crystal, symmetry, method, E_f [eV/atom]
D022 NbAl3, I4/mmm, r2SCAN, -0.48